First-principles data

According to r²SCAN+U, perovskite YCrO<sub>3</sub> has a modulus of rigidity of 106 GPa, an E of 272 GPa, a Poisson's ratio σ of 0.28, a crystallographic density D<sub>x</sub> of 5.73 g/cm^3, a bulk modulus (K) of 206 GPa and a Ranganathan–Ostoja-Starzewski anisotropy index of 0.13. As measured, YCrO3 (Pnma) has a density of 5780 kg/m³, or 5.78 g/cm³ and a bulk modulus of 208.4 GPa.
At the r²SCAN+rVV10 level, monoclinic Ba<sub>2</sub>CdBiP (P2<sub>1</sub>/m, #11) shows a zz component of the P electric-field-gradient tensor in its principal axis system of 5.06 ×10²¹ V/m² and a (V<sub>xx</sub> − V<sub>yy</sub>)/V<sub>zz</sub> at the P site of 0.46.
According to r²SCAN+rVV10, triclinic C<sub>5</sub>H<sub>6</sub>N<sub>4</sub> (P-1, #2) has a stiffness matrix element C<sub>44</sub> of 7.2 GPa, a stiffness matrix element C<sub>55</sub> of 12.8 GPa, a stiffness matrix element C<sub>66</sub> of 9.2 GPa, a stiffness matrix element C<sub>14</sub> of 1.7 GPa, a stiffness matrix element C<sub>15</sub> of -3.5 GPa and a stiffness matrix element C<sub>16</sub> of -6.9 GPa.
According to DFT (r2SCAN), orthorhombic HfGa (Pbcm, #57) has an intraband plasma frequency of 2.33 eV, a root mean square (RMS) electron velocity on the Fermi surface of 3.06 ×10⁵ m/s, a figure of merit ρ<sub>0λ</sub> of 29.9 ×10⁻¹⁶ Ω m², a smallest intraband plasma frequency of 1.19 eV, a maximum plasma energy ħω_p of 3.06 eV and a resistivity scaling figure of merit ρλ for the best axis of 17.9 ×10⁻¹⁶ Ω m².
According to DFT (r2SCAN), tetragonal Ir<sub>2</sub>NbGa (P4/mmm, #123) has a mean interband ε″ (800–2500 nm) of 10.
At the DFT (r2SCAN) level, Ta5VW2 (I4/mmm) shows a Ta 5d PDOS per atom integrated over occupied states of 4.0, a tantalum 5d band centre (filled states only, Fermi level at zero) of -1.93 eV, a V 3d PDOS per atom integrated over occupied states of 3.8, a vanadium 3d band centre (filled states only, Fermi level at zero) of -1.33 eV, a W 5d PDOS per atom integrated over occupied states of 5.0 and a tungsten 5d band centre (filled states only, Fermi level at zero) of -2.09 eV.
At the DFT (r2SCAN) level, triclinic FeCo<sub>4</sub>Ni<sub>7</sub> (P-1, #2) shows a V/N of 10.7 Å^3/atom.
According to r²SCAN+rVV10, RbPdPuTe3 (P21/m) has a ⟨V<sub>Bader</sub>⟩(Rb) of 28.6 Å3, a ⟨V<sub>Bader</sub>⟩(Pd) of 21.3 Å3, a ⟨V<sub>Bader</sub>⟩(Pu) of 21.9 Å3 and a ⟨V<sub>Bader</sub>⟩(Te) of 43.0 Å3.